{"formula": "Mg3Zr2Pt2", "sg": "R-3m", "xc": "r²SCAN", "EFG tensor eigenvalue Vzz for Pt [×10²¹ V/m²]": 9.96, "quadrupole asymmetry parameter for platinum": 0.00}
{"formula": "tetragonal LaScHfIr2", "sg": "I-4m2, no. 119", "xc": "r²SCAN", "EFG tensor eigenvalue Vzz for Ir [×10²¹ V/m²]": -28.1, "quadrupole asymmetry parameter for iridium": 0.09, "magnitude of CQ(Ir) [MHz]": 555, "highest pure quadrupole resonance frequency of iridium [MHz]": 278}